Computed values

Within PBEsol, the HfZn(211) surface (Pm-3m, cubic) is found to have a work function of 3.93 eV. the RhSn4(001) surface (I4_1/acd, tetragonal) was studied in r2SCAN, where its work function equals 4.45 eV. Within r2SCAN, the Zr5O2N5(101) surface (C2/m, monoclinic) is found to have a work function of 3.71 eV. Within r2SCAN+rVV10, the HfSb2(312) surface (I4/mcm, tetragonal) is found to have a work function of 4.74 eV. Within r2SCAN, the VW4Ge3(001) surface (I4/mcm, tetragonal) is found to have a work function of 4.34 eV. The (021) surface of ScNiGa2 (Cmcm) (no spin) was studied in r2SCAN, where its work function equals 3.93 eV. Within r2SCAN, the (130) surface of C49 TiSi2 (Cmcm) is found to have a work function of 4.35 eV. As measured, TiSi2 (Fddd) has a work function of 4 eV (approximate mid-value of reported values). Within r2SCAN, the Ni3Cd2Al2(001) surface (I4/mmm, tetragonal) (nonmagnetic calculation) is found to have a work function of 4.03 eV. the ScHf4N5(10-17) surface (R-3m, rhombohedral) was studied in r2SCAN, where its work function equals 2.63 eV. the PdPt5(010) surface (C2/m, monoclinic) was studied in r2SCAN, where its work function equals 5.28 eV. the Nb20C15O4(001) surface (P2/m, monoclinic) was studied in r2SCAN, where its work function equals 6.50 eV. The (010) surface of MgTiPt2 (Pmmn) was studied in r2SCAN, where its work function equals 4.23 eV.